{"formula": "monoclinic ZrO2", "sg": "P21/c", "case": "C on O's site next to Ca on Zr's site, charge -2, at a 3-fold site of O, C1 symmetry, atom: the defect's C, with 1 O and 3 Zr as neighbours", "xc": "PBEsol at r²SCAN's lattice", "highest local vibrational mode (LVM) frequency with only this atom allowed to move [cm-1]": 730}
{"formula": "GaP (F-43m) with Ge on 3.12% of the Ga sites (7.7×10²⁰ cm⁻³)", "case": "periodic array of neutral dopants, at the undoped r2SCAN lattice, no spin-orbit coupling", "xc": "LAK on r²SCAN geometries", "remark": "not checked against measurements; its carriers are neither clearly free nor bound", "change in VBM energy due to doping, with the host atom cores as reference [eV]": -0.034, "spectral weight retained by the valence band edge [%]": 100, "germanium character of the valence band edge [%]": 0.5, "spin splitting at the top of the valence band (E_minority − E_majority) [eV]": 0.008}
{"formula": "rutile SnO2", "sg": "P42/mnm", "case": "Ti on Sn's site, net spin 1 μB at charge +1 and 0 μB at charge 0", "xc": "HISS + one-dimensional multiphonon theory with HSE06 coupling", "remark": "other routes probably dominate; such values missed their lab check badly, and real capture can be far faster", "electron trapping cross-section at 300 K, direct multiphonon mechanism, trap charge +1 before capture [cm²]": 2.5e-24}
{"formula": "a free-standing (101) film of 6 cation layers cut from rutile (P42/mnm) GeO2", "case": "2×1 cell, with 6 H2O taken up on each face per 46 Å² cell", "xc": "PBEsol on r²SCAN+rVV10 geometries", "remark": "not checked against measurements", "ΔE vs. bulk rutile (P42/mnm) + free H2O at 0 K [meV per cation]": -244.6}
{"formula": "wurtzite BeO", "sg": "P63mc", "case": "interstitial H, charge -1", "xc": "r²SCAN + T-matrix", "remark": "not checked against measurements; the defect's scattering is probably a little low; a charged defect's resonance can depend on the cell's size", "frequency of the lowest phonon-scattering resonance, sharp or broad, determined from scattering phase shifts [THz]": 9.3}
{"formula": "bare TiN(100)", "case": "C atom (bonded to H and 2 C; one of 3 alike) of intact adsorbed MgCp2, coverage 0.86 per nm²", "xc": "r²SCAN ΔSCF on r²SCAN+rVV10 geometries", "remark": "its lab check passed, but had no case like this; partly dissociated, with a bond stretched by over 18%", "C 1s core-level binding energy relative to E_F (calibrated against one experimental peak) [eV]": 284.80}
{"formula": "clean Co(0001)", "case": "surface Co atom (bonded to 9 Co, and to N of the adsorbate; 0.2 Å above the adsorbate-free surface's top heavy atom) beside intact adsorbed 1,2,4-triazole, θ = 1.19 nm⁻²", "xc": "r²SCAN on r²SCAN+rVV10 geometries", "Bader effective charge of cobalt in the ground state [e]": 0.15, "atoms-in-molecules (AIM) charge on Co with the core vacancy present and its charge counted [e]": 0.05, "on-site spin magnetic moment μ_s of Co (ground state, no core hole) [μB]": 1.76, "local spin magnetic moment on Co in the core-hole state [μB]": 0.53}
{"formula": "F-terminated monoclinic HfO2(001) (7.6 bridging F/nm²)", "case": "surface Hf atom (bonded to 4 O, 2 F and H; 1.1 Å below the adsorbate-free surface's top heavy atom) beside intact adsorbed B2H6, θ = 0.95 nm⁻²", "xc": "r²SCAN ΔSCF on r²SCAN+rVV10 geometries", "remark": "its lab check passed, but had no case like this; one of several forms of this termination; the surface is metastable, as it has a lower form; at best metastable, as a reacted form is lower; less sure for a transition metal in a compound", "E_B(Hf 4f7/2) − E_B(substrate Hf 4f7/2) [eV]": 0.16, "initial-state part of BE(Hf 4f7/2) − BE(substrate Hf 4f7/2) [eV]": -0.11, "final-state relaxation term in BE(Hf 4f7/2) − BE(substrate Hf 4f7/2) [eV]": 0.27}
{"formula": "decomposition of chemisorbed or physisorbed CoH(PF3) to surface-bound Co(PF3) and H on Co/Si-terminated CoSi2(110)", "xc": "r²SCAN+rVV10//rev-vdW-DF2", "remark": "this method puts whole depositions too far uphill", "ΔE of reaction with adsorbates at infinite separation [eV]": -0.77}
{"formula": "amorphous In-Zn oxide (In:Zn = 1:3)", "case": "Zn atom (bonded to 4 O at 1.93 to 2.04 Å), defect-free, quenched sample 7", "xc": "r²SCAN with semicore states", "remark": "such values missed their lab check; a learned potential made the glass", "QCC C_Q for Zn-67 [MHz]": 17.0}
{"formula": "InP (indium phosphide)", "sg": "F-43m", "case": "undissociated screw dislocation with interstitial Li at its core,, Burgers vector 1/2⟨110⟩, line along ⟨110⟩, core structure: glide set, reconstructed with a double period, one defect per 16.7 Å of line", "xc": "r2SCAN", "remark": "this method missed its lab check in Si", "binding energy to the dislocation (positive = attractive) at a Fermi level 0.25 eV above the VBM [eV]": 0.28, "binding energy to the dislocation (positive = attractive) at a Fermi level 0.93 eV above the VBM [eV]": 0.52}
{"formula": "the aqueous cleavage of the Hf-O bond of HfF3-OSi(OH)3 (a cluster model of a silicate of Hf) by F⁻", "case": "3 further explicit waters, etchant at 1 mol/L, a path on which the metal first binds the new group", "xc": "ωB97M-V/C-PCM//B3LYP-D4", "remark": "this method missed its lab check; the metal has fewer neighbors than in many solids, so may react far more easily than its film; the metal may hold too few waters; ωB97M-V's barriers on metals are below measured ones; forms with a further bridge, which can be much lower, were left out", "maximum Gibbs energy rise from the reactants or any minimum to a later transition state at 25 °C [kJ mol⁻¹]": 53.7, "log₁₀(k_TST/s⁻¹) per bond (25 °C, [etchant] = 1 M)": 3.4}
{"formula": "SiCl4* → SiCl3* + Cl* on Co/Si-terminated CoSi(100) with 0.6 iPr-dad per nm²", "case": "1.56 nm² cell, iPr-dad: 1,4-diisopropyl-1,4-diazabutadiene", "xc": "rev-vdW-DF2", "remark": "this method missed its lab check on clean surfaces' barriers; DFT didn't follow the whole path; the clean surface's cell may differ in width", "change in transition-state energy from the clean surface, with both energies relative to the gas [eV]": -0.32}
{"formula": "a 4-atom Mg cluster on bare C54-TiSi2(001)", "case": "lowest form found, unreacted with the surface", "xc": "r²SCAN+rVV10", "remark": "this method missed its lab check; rests on an intact structure that is metastable against reacting with the surface; the thin slab distorts; the surface is metastable, as it has a lower form", "−E_form per atom of the adsorbed cluster, relative to isolated adatoms (positive = stable) [eV]": 0.44, "energy cost of splitting off one atom as an isolated adatom [eV]": 0.58, "E_form per atom (vs. bulk metal) [eV]": 0.13, "mean adsorption energy per atom relative to free atoms (positive = exothermic) [eV]": 1.68, "fragmentation energy into adsorbed clusters of 2 and 2 atoms [eV]": 0.90}
{"formula": "α-quartz SiO2(0001) with 9.7 F per nm²", "case": "C atom (bonded to 3 H and O) of intact adsorbed MeOH, θ = 0.70 nm⁻²", "xc": "r²SCAN ΔSCF on r²SCAN+rVV10 geometries", "remark": "not checked against measurements", "C 1s XPS chemical shift from C bound to 3 H and one O in gaseous methanol [eV]": 0.61, "initial-state part of the C 1s shift (relative to C bonded to 3 H and O in gaseous MeOH) [eV]": 1.45, "final-state (screening) part of the C 1s shift (relative to C bonded to 3 H and O in gaseous MeOH) [eV]": -0.84}
{"formula": "hydroxylated hexagonal La2O3(0001), with 10.0 OH per nm²", "case": "Si atom (in H2ISi; bonded to 2 H and I, and to O of the surface) of reacted SiH2I2 (split into H2ISi (on O) and I (on La)), coverage 0.83 per nm²", "xc": "r²SCAN on r²SCAN+rVV10 geometries", "remark": "one of several forms of this termination; the surface is metastable, as it has a lower form; other products may be lower", "Bader effective charge of silicon in the ground state [e]": 2.68}
{"formula": "Ru (ruthenium)", "sg": "P63/mmc", "case": "ordered alloy formed by replacing 1 out of every 16 Ru atoms with Rh, Ru15Rh (P-6m2), uncharged cell, stretched in the [0001] direction with all other strains free to relax", "xc": "RPBE", "true tensile stress at 1% strain [GPa]": 5.06, "true tensile stress at 2.5% strain [GPa]": 12.1, "true tensile stress at 5% strain [GPa]": 22.7, "true tensile stress at 7.5% strain [GPa]": 31.6, "true tensile stress at 8.8% strain [GPa]": 34.6, "true tensile stress at 10% strain [GPa]": 36.0}
{"formula": "GaN (gallium nitride)", "case": "S–Cd complex (S_N–Cd_Ga), charge 0, Cs symmetry, atom: the defect's S, with 3 Ga and 1 Cd as neighbours", "xc": "r2SCAN", "largest eigenvalue of the on-site force-constant matrix (all other atoms held fixed) [eV/Å²]": 18.5, "on-site force constant along the intermediate principal axis (all other atoms fixed) [eV/Å²]": 18.2, "on-site IFC (softest axis, other atoms fixed) [eV/Å²]": 14.4}
{"formula": "initially bare Cu(111), then modified (added H: 18.2 per nm²)", "case": "recoil ejection of Cu from the surface, kick along the outward normal to the Cu atom, which has 9 Cu-Cu and 3 Cu-H bonds to the surface and lies 0.85 Å below the highest atom, 0.66 nm² cell at 0 K, one trajectory after a recoil of 5.688 eV", "xc": "r²SCAN molecular dynamics", "instantaneous restoring force experienced by Cu at time 13.95 fs [eV/Å]": 0.72, "instantaneous restoring force experienced by Cu at time 24.95 fs [eV/Å]": 1.04, "instantaneous restoring force experienced by Cu at time 38.15 fs [eV/Å]": 1.79, "instantaneous restoring force experienced by Cu at time 53.55 fs [eV/Å]": 1.94, "instantaneous restoring force experienced by Cu at time 71.15 fs [eV/Å]": 2.41, "instantaneous restoring force experienced by Cu at time 93.15 fs [eV/Å]": 1.61}
{"formula": "Zn_Si near the a-SiO2/a-InGaZnO4 interface", "case": "distance to interface 1 = 1.1 Å, in a-SiO2, O coordination number 4", "xc": "TASK", "remark": "one site in one model; a metastable level in HSE06; includes a wider rearrangement of the stack; not converged with the cell's size; the same calculation in HSE06 missed its lab check", "Fermi level above the amorphous InGaZnO4 VBM at which charge states -1 and -2 have equal formation energy [eV]": 0.24}
{"formula": "ZnTe (zinc telluride)", "case": "vacancy–Al complex (V_Te–Al_Zn), charge +1, Cs symmetry, local vibrational mode: the 4th highest of 4, mostly of atoms other than the defect's Al, in a phonon gap", "xc": "r2SCAN", "remark": "the structure may be metastable in r2SCAN", "mode KE fraction on one Zn (2.60 Å from defect Al)": 0.40, "mode kinetic energy fraction on the larger contributor of 2 nearby Te atoms": 0.15, "normalised kinetic energy distribution (KED) weight of the Te atom contributing less to the mode out of 2 nearby": 0.15}
{"formula": "amorphous In2O3", "case": "reaction In-O + HCl → In-Cl + H-O of one molecule with one In-O bond, at one 2.21 Å bond picked for a low transition state, with the attacked In bonded to 5 O, and the leaving O to 4 In at angles of 91°, 97° and 155° to the bond", "xc": "r²SCAN+rVV10", "remark": "this method missed its lab check on reaction energies; a learned potential made the glass; other bonds change too; the search is unsure in glasses with a metal; the molecule falls apart with no barrier; includes a lasting rearrangement of the glass", "energy of the product minus that of the free molecule plus the empty glass [eV]": -0.15}
{"formula": "gaseous CrO2(OH)(OtBu)", "case": "name: (tert-butoxo)(hydroxo)dioxochromium", "xc": "G0W0@ωB97X-D3(BJ)//ωB97X-D3(BJ)", "remark": "not checked against measurements", "negative of the energy of occupied level 19 relative to vacuum, counted from the highest, degenerate levels grouped [eV]": 18.9, "negative of the energy of occupied level 20 relative to vacuum, counted from the highest, degenerate levels grouped [eV]": 22.9, "negative of the energy of occupied level 21 relative to vacuum, counted from the highest, degenerate levels grouped [eV]": 25.3, "negative of the energy of occupied level 22 relative to vacuum, counted from the highest, degenerate levels grouped [eV]": 28.7, "negative of the energy of occupied level 23 relative to vacuum, counted from the highest, degenerate levels grouped [eV]": 30.8}
{"formula": "Si (silicon)", "case": "Si–Bi complex (Si_i–Bi_Si), charge 0, spin 1/2, about Cs symmetry, nucleus: Si with 4 Si at 2.29 to 2.36 Å, 3.69 Å from the atom with the most spin, mean of 2 alike", "xc": "r²SCAN on HSE06 geometries", "N↑ − N↓ in the atom's Voronoi cell [electrons]": 0.018}
{"formula": "gaseous HfBr(NMe2)3", "case": "name: bromotris(dimethylamido)hafnium", "xc": "binary-encounter-Bethe (BEB) theory on G0W0 levels//ωB97X-D3(BJ)", "remark": "not checked against measurements", "σ_max (total electron-impact ionization) [Å²]": 35.3, "electron energy E_max at peak ionization cross section [eV]": 70}
{"formula": "MgZnO2:Hf (space group Pmc2₁) with Hf substituting 12.5% of Zn, [Hf_Zn] = 2.6×10²¹ cm⁻³", "case": "ordered alloy phase, periodic dopants in the neutral charge state, undoped r2SCAN lattice vectors, spin-orbit effects omitted", "xc": "HSE06 on r²SCAN geometries", "remark": "not checked against measurements; the host is distorted throughout the cell; the conduction band edge is ill-defined", "doping-induced shift of the lowest level of the split conduction band edge [eV]": -1.431, "spectral weight of the lowest level of the split conduction band edge [%]": 50, "energy shift on doping of the second-lowest component of the split conduction band minimum [eV]": 1.349, "spectral weight carried by the second-lowest level arising from the conduction-band-edge splitting [%]": 41}
{"formula": "clean Mo(110)", "case": "band of the Mo-O stretch of O bonded to Mo (one mode per cell) at the reacting site after the step MoOCl4 → MoOCl3* + Cl*, lateral cell size 1.1 nm²", "xc": "PBEsol", "remark": "not checked against measurements; the product may have lower forms", "IR intensity per cell with the field normal to the surface [km/mol]": 59}
{"formula": "non-crystalline In–Ga–Zn oxide with [In]:[Ga]:[Zn] = 1:3:6", "case": "O atom (bonded to 1 In, 1 Ga and 2 Zn; to 1 In, 1 Ga and 1 Zn without the defect; 2.96 Å from the defect) at an O vacancy (charge +2; the missing O was bonded to 1 In and 3 Zn; nearest metals Zn at 2.0 Å, Zn at 2.0 Å, In at 2.4 Å, Zn at 2.5 Å and Zn at 2.9 Å)", "xc": "LAK on r²SCAN geometries", "remark": "such values missed their lab check; a learned potential made the glass; the sign means little, as η is near 1", "¹⁷O C_Q [MHz]": -3.11}
{"formula": "3C-silicon carbide", "case": "Cu on the Si site (Cu_Si), total magnetization (μB): 2 for q = +1, 3 for q = 0", "xc": "r2SCAN", "remark": "the spin is unsure; such energies were too low in their lab check", "photon energy of vertical emission on electron capture at charge +1, if radiative [eV]": 1.52, "vertical hole photoionization energy of the defect in charge state +1 [eV]": 0.20}
{"formula": "ZnInGaO4 (indium gallium zinc oxide)", "sg": "R3m", "case": "vanadium on the Zn site, ordered cell, q = +1, 2 unpaired spins, no phonon-electron scattering, n_def = 1e20 cm⁻³, isotropic average", "xc": "r²SCAN + T-matrix and Boltzmann transport", "remark": "this method missed its lab check on dopants that give free carriers; the defect's scattering is probably a little low; leaves out scattering by the defect's spin or reorientation; the real, disordered material conducts heat much less well", "phonon thermal conductivity at 300 K with defect-induced force-constant changes but no mass difference [W m⁻¹ K⁻¹]": 23.0}
{"formula": "Ge (germanium)", "sg": "Fd-3m", "case": "Ga_Ge at the 90° Shockley partial, Burgers vector 1/6⟨112⟩, line along ⟨110⟩, glide plane (111), core structure: glide set, with the single-period reconstruction, one defect per 16.1 Å of line", "xc": "dielectric-dependent r²SCAN hybrid on r²SCAN geometries", "remark": "the same calculation in r2SCAN missed its lab check in Si; an electronic state is unsure", "defect–dislocation interaction energy at defect charge q = -1, with attraction counted as positive [eV]": 0.23}
{"formula": "RuTi", "sg": "Pm-3m", "case": "interstitial N, most stable site, N next to 2 Ru and 4 Ti", "xc": "r2SCAN", "N vibrational energy ħω (lowest of three modes, frozen host lattice) [meV]": 46, "second-lowest of the three local vibrational mode energies of N (host atoms fixed) [meV]": 46, "ħω_max of the three N modes (fixed host) [meV]": 109}